Compound  Space group  Theory  Electronic density of states at the Fermi level N(EF) [per eV per atom]
ZrTi5  Cmmm, orthorhombic  r²SCAN  1.35